compound  system  functional  remark  infrared intensity gained (per cell, as that of one line of the same height) [km/mol]
amorphous SiO2 with 4.1 OH/nm²  gain peak (mostly the symmetric C-H stretch of CH2 bonded to two C) in the infrared difference spectrum (after less before, reacting groups only, field normal to the surface, 20 cm-1 line width) of the step O-H* + O-Si(nPr)Cl2* → (O)2Si(nPr)Cl* + HCl (earlier: Si(nPr)Cl3 binds at O-H and loses Cl as HCl), cell area 1.5 nm²  r2SCAN+rVV10  not checked against measurements; one small patch, and a learned potential made the glass; the product may have lower forms  24